Computed values

Calculations on germanium solute at the Σ9 (114)[1-10] coincidence-site-lattice symmetric tilt boundary in bcc molybdenum (one segregated atom for every 0.84 nm² of boundary) with r2SCAN meta-GGA (remark: only its sign was checked against measurements) yield a Rice-Wang strengthening energy per solute atom (positive = strengthening, negative = embrittling), solute left at its as-cleaved site of -1.17 eV and a solute-induced change in work of separation, without solute migration to a more stable surface site of -0.22 J m⁻².